First-principles data

Crystal  Symmetry  System  Method  Remark  Result
Ti3Co3NiPtAl2  Cm, #8  -2.4% uniaxial strain parallel to [010]  PBEsol+DMFT  -  largest paramagnetic-state d-shell local moment at long times 0.606 Bohr magnetons; largest instantaneous d-shell magnetic moment 1.603 Bohr magnetons; quasiparticle mass renormalization 1.600
CsNa2SbSe4  I-42m  -  mBEEF  -  E_form -0.9 eV atom⁻¹
intermetallic AuGa  Pnma, #62  -  GGA-PBEsol  -  average DOS within approximately ±0.2 eV of the Fermi level 0.228 states/eV per atom
WGeO4  Pnna, #52  under biaxial strain of -1% in the (001) plane  GGA-PBEsol  -  E_strain 1.635 meV/atom; average of the two in-plane principal stresses (tension taken as positive) -1.861 GPa
C4H10F4GeS2  P21/c  -  GW (G0W0 from r2SCAN)  -  calculated smallest valence-to-conduction band gap at the same k-point 7.885 eV
Sb7PS12  Pm, #6  -  r2SCAN+D3(BJ)  -  mean atomic volume 24 Å³ per atom
RhC6N6H3  P-31m, #162  under biaxial strain of +2.4% in the (0001) plane  rVV10  doubtful: it relaxed to a cell whose proportions differ from the given one's by over 8%  conduction-band effective mass 2.10 m₀
strontium rhenium fluoride SrReF6  R-3m, #166  -  DD-RSH-CAM  -  max. atomic spin moment m_s 1.886 Bohr magnetons